wurtzite GaN, In atom occupying a Ga lattice site complexed with a N vacancy, net charge 0, electron spin 1/2, roughly Cs local symmetry
functional: PBEsol on HSE06 geometries
net spin on all the Ga atoms: 0.54 electrons
net spin on all the In atoms: 0.08 electrons
net spin on all the N atoms: 0.39 electrons

InGaZnO4 (P2/m), W on Ga's site, Ga and Zn ordered in rows, charge +2, spin 1/2, about Cs symmetry
functional: HSE06 hybrid DFT
remark: sensitive to the k-mesh
net spin on all the Ga atoms: 0.02 electrons
net spin on all the In atoms: 0.01 electrons
net spin on all the O atoms: 0.24 electrons
net spin on all the W atoms: 0.72 electrons
net spin on all the Zn atoms: 0.00 electrons

β-Ga₂O₃, Hf atom occupying a Ga lattice site complexed with a native O interstitial, charge state 0, total spin 1/2, Ga site with CN = 6 (avg. Ga–O 2.00 Å), point group ≈ C1
functional: HSE06 hybrid DFT
remark: this charge is never the stable one
net spin on all the Ga atoms: -0.02 electrons
net spin on all the Hf atoms: -0.01 electrons
net spin on all the O atoms: 1.03 electrons